Calculated properties

Q: What does r²SCAN give for CuPt-ordered AlGaAs2 (space group No. 160)?
A: The energy of the decomposition reaction yielding solid As is 0.90 eV per As atom and the first-step mass loss due to As release is 30.4 %.

Q: What does r²SCAN give for chalcopyrite zinc silicon arsenide?
A: The energy of the decomposition reaction yielding solid As is 0.56 eV per As atom and the first-step mass loss due to As release is 61.6 %.